Computed values

MgPd8P2 [C2/m] | r2SCAN | Vzz(Mg): -0.31 ×10²¹ V/m² | Mg-site field-gradient asymmetry parameter: 0.95 | size of the Mg NMR quadrupolar coupling CQ: 1.47 MHz | frequency of the uppermost Mg NQR line: 0.392 MHz | Vzz(P): -1.82 ×10²¹ V/m² | P-site field-gradient asymmetry parameter: 0.75
Ca3RhCu [Pmmn] | r2SCAN | Vzz(Rh): 4.73 ×10²¹ V/m² | Rh-site field-gradient asymmetry parameter: 0.07 | Vzz(Cu): 3.81 ×10²¹ V/m² | Cu-site field-gradient asymmetry parameter: 0.63 | size of the Cu NMR quadrupolar coupling CQ: 20.3 MHz | frequency of the uppermost Cu NQR line: 10.8 MHz
Pb3CdI2Cl6 [C2/m] | r2SCAN+rVV10 | Vzz(Cd): -5.62 ×10²¹ V/m² | Cd-site field-gradient asymmetry parameter: 0.42 | Vzz(I): 24.4 ×10²¹ V/m² | I-site field-gradient asymmetry parameter: 0.57 | size of the I NMR quadrupolar coupling CQ: 406 MHz | frequency of the uppermost I NQR line: 115 MHz
Y2ZrRh2 [Immm] | r2SCAN | Vzz(Y): 3.23 ×10²¹ V/m² | Y-site field-gradient asymmetry parameter: 0.15 | Vzz(Zr): 9.35 ×10²¹ V/m² | Zr-site field-gradient asymmetry parameter: 0.91 | size of the Zr NMR quadrupolar coupling CQ: 39.8 MHz | frequency of the uppermost Zr NQR line: 10.7 MHz